{"formula": "GaAl₂ScO₆", "sg": "R3, No. 146", "xc": "GGA-PBEsol", "energy of formation [eV per atom]": -2.93}
{"formula": "Ru₃ZrBa₄O₁₂", "sg": "R3̄m, No. 166", "xc": "BEEF-vdW", "remark": "doubtful: it includes the strain energy of another functional's geometry", "energy of formation [eV per atom]": -2.27}
{"formula": "Sn₂InAg", "sg": "P4/mmm, No. 123", "xc": "HSE", "remark": "doubtful: it includes the strain energy of another functional's geometry", "energy of formation [eV per atom]": 0.08}
{"formula": "Al₄Co₂Ru₃Nb", "sg": "P4mm, No. 99", "xc": "HSE", "remark": "doubtful: it includes the strain energy of another functional's geometry", "energy of formation [eV per atom]": -0.59}
{"formula": "RuNaO₃", "sg": "C2/m, No. 12", "xc": "TPSS", "remark": "doubtful: it includes the strain energy of another functional's geometry", "energy of formation [eV per atom]": -1.15}
{"formula": "Sn₂Rh₂Sr", "sg": "P4/nmm, No. 129", "xc": "optB88-vdW", "remark": "doubtful: it includes the strain energy of another functional's geometry", "energy of formation [eV per atom]": -0.35}
{"formula": "Al₂Ti₆C", "sg": "Fm3̄m, No. 225", "xc": "rev-vdW-DF2", "remark": "doubtful: it includes the strain energy of another functional's geometry", "energy of formation [eV per atom]": -0.42}
{"formula": "AlCo₃Si₅", "sg": "C2/c, No. 15", "xc": "LDA", "remark": "doubtful: it includes the strain energy of another functional's geometry", "energy of formation [eV per atom]": -0.49}
{"formula": "SrLa2Cu6", "sg": "P6/mmm", "xc": "GGA-PBEsol", "energy of formation [eV per atom]": -0.10}
{"formula": "PbSr₃Te₄", "sg": "P4/mmm, No. 123", "xc": "r2SCAN+rVV10", "energy of formation [eV per atom]": -1.65}
{"formula": "CrClBr₂", "sg": "C2/m, No. 12", "xc": "LDA", "remark": "doubtful: it includes the strain energy of another functional's geometry", "energy of formation [eV per atom]": -1.15}
{"formula": "LiHg2InS4", "sg": "Pmn21", "xc": "r2SCAN+D3(BJ)+SOC", "remark": "doubtful: it includes the strain energy of another functional's geometry", "energy of formation [eV per atom]": -0.74}